Simulation summary

Ag6Rh2NdLa7 in Fmm2
functional: HISS
computed band-gap energy: 0.00 eV

(010)-oriented Ru2LaB2 surface in Fddd, d_slab = 4.5 Å
functional: HSE03
computed band-gap energy: 0.00 eV